Simulation summary

Sn substituting for one Si atom 0.6 Å below the Si-terminated (10-11) surface of MoSi<sub>2</sub> in its hexagonal form by BEEF-vdW on rescaled rev-vdW-DF2 geometries (remark: the same calculation in rev-vdW-DF2 missed its lab check on pure metals) => impurity formation energy E<sub>form</sub> for Sn in place of Si, relative to the elemental solids α-Sn and Si -0.09 eV, energy of segregation from the corresponding site 4.5 Å deep to this site (negative if favorable) -2.29 eV
single Sb-for-Si substitution 2.8 Å deep in the Si/Ti-terminated C54-TiSi<sub>2</sub>(131) slab, lattice parameters a < b < c by RPBE on rescaled rev-vdW-DF2 geometries (remark: the same calculation in rev-vdW-DF2 missed its lab check on pure metals) => E<sub>subst</sub> for Sb replacing Si, with μ(Sb) = E(SbH<sub>3</sub>, gas) − (3/2)E(H<sub>2</sub>, gas) and μ(Si) = E(solid Si) per atom 0.20 eV, energy of segregation from the corresponding site 4.6 Å deep to this site (negative if favorable) 0.07 eV